Computed values

According to r²SCAN, Sc3ZnIn [Cmcm, no. 63] has a Sc 3d electron count per atom (filled states) of 1.9, a barycentre of the filled part of the Sc 3d band referenced to the Fermi energy of -1.38 eV, a Zn 3d electron count per atom (filled states) of 10, a barycentre of the filled part of the Zn 3d band referenced to the Fermi energy of -7.27 eV, an In 5s electron count per atom (filled states) of 1.3 and a barycentre of the filled part of the In 5s band referenced to the Fermi energy of -6.11 eV.
At the r²SCAN level, Ba6Y3Cu9O20 [Pmmm, no. 47] shows an O 2p electron count per atom (filled states) of 5.2 and a barycentre of the filled part of the O 2p band referenced to the Fermi energy of -2.85 eV.
At the r²SCAN level, Cd2Sn3O8 [C2/m, no. 12] shows an O 2p electron count per atom (filled states) of 5.1 and an occupied O 2p band centre relative to the VBM of -2.13 eV.
According to r²SCAN, langbeinite-type Rb2Cd2(SO4)3 has a Rb 4p electron count per atom (filled states) of 6.0, an occupied Rb 4p band centre relative to the VBM of -8.33 eV, a Cd 4d electron count per atom (filled states) of 10, an occupied Cd 4d band centre relative to the VBM of -5.79 eV, a S 3p electron count per atom (filled states) of 1.2 and an occupied S 3p band centre relative to the VBM of -5.85 eV.